When CsO2Cl (space group #63) is calculated with HISS+SOC, the theoretical energy gap is 5.07 eV.
When Al2Ti4O11 (space group #2) is calculated with HSE06+D3(BJ), the theoretical energy gap is 4.27 eV.
We ran HSE on Pb4PBiO (space group I4mm) and found that its theoretical energy gap is 0.00 eV.
We ran HSE on Cs3OI (space group Pm-3m) and found that its theoretical energy gap is 1.54 eV.
We ran SCAN on LiAgAl2 (space group #123) and found that its theoretical energy gap is 0.00 eV.
When Pt2Ge (space group P63/mmc) (on the lattice of Ni2Ge) is calculated with HSE, the theoretical energy gap is 0.00 eV.
We ran LDA on V3Pd (space group #223) (same cell size and shape as V3Ni) and found that its theoretical energy gap is 0.00 eV. In experiments on unstrained V3Pd (A15, Pm-3n), the band gap is 0 eV (a metal, no gap).
When ordered InP0.5As0.5 (space group #160) ((0001) in-plane biaxial strain of +2%) is calculated with HSE, the theoretical energy gap is 0.57 eV.